Calculated properties

compound & symmetry & functional & result \\
\hline
BaAg4Zn2 & No. 139 & r²SCAN & ΔHf -0.11 eV per atom \\
NH4BAsO4F & No. 9 & r²SCAN+rVV10 shifted to the HSE06 gap & refractive index along the b axis at 589 nm 1.59; index of refraction at 589 nm along a principal axis tilted 12° from a 1.59; refractive index at 589 nm at 11° to the c axis 1.62 \\
MgRhCuGa & F-43m & r²SCAN & Im ε_inter at ħω = 0.5 eV 41; Im ε_inter at ħω = 0.75 eV 27; Im ε_inter at ħω = 1 eV 8.5; Im ε_inter at ħω = 1.25 eV 3.7; Im ε_inter at ħω = 1.5 eV 3.6; Im ε_inter at ħω = 2 eV 6.4 \\
NaAgGaF6 & No. 102 & r²SCAN & Na-site Vzz -1.07 ×10²¹ V/m²; EFG asymmetry parameter η at the Na site 0.39; Na quadrupolar coupling constant CQ (absolute value) 2.69 MHz; highest Na NQR frequency 1.38 MHz; Ag-site Vzz 28.8 ×10²¹ V/m²; EFG asymmetry parameter η at the Ag site 0.12 \\